First-principles data

Ti3Mg5 (Pmmm) | LDA+SOC | electronic density of states near the Fermi level (within about 0.2 eV): 1.128 states/eV per atom | maximum local spin moment: 0.002 μB